Computed values

[DFT (r2SCAN)] ZB InP, N-Si pair (N(P)–Si(In)), charge +1, C3v symmetry, local vibrational mode: the 6th highest of 6, 2-fold degenerate, in a phonon gap: mode kinetic energy fraction on the defect Si = 0.27, squared amplitude of the normalized mass-weighted eigenvector on a P atom 2.37 Å from the defect Si, largest of 3 such values = 0.12, squared amplitude of the normalized mass-weighted eigenvector on a P atom 2.37 Å from the defect Si, 2nd largest of 3 such values = 0.12, mode kinetic energy fraction on the defect N = 0.10, kinetic energy fraction of the mode localised on the 3rd largest contributor of the 3 P neighbours at 2.37 Å from the defect Si = 0.10
[DFT (r2SCAN)] hexagonal GaN, B-Li pair (B(Ga)–Liᵢ), charge +1, Cs symmetry, local vibrational mode: the 5th highest of 9, in a phonon gap: mode kinetic energy fraction on the defect Li = 0.28, fractional contribution to the kinetic energy of the mode from one nitrogen atom located 1.69 Å from the defect boron = 0.22, fractional contribution to the kinetic energy of the mode from one nitrogen atom located 1.67 Å from the defect boron = 0.17, fractional contribution to the kinetic energy of the mode from one nitrogen atom located 1.58 Å from the defect boron = 0.15, mode KE fraction on one Ga at 2.25 Å from defect Li (higher of 2 values) = 0.03, fraction of the mode's kinetic energy on a Ga atom 2.25 Å from the defect's Li atom (smaller fraction of 2 such atoms) = 0.02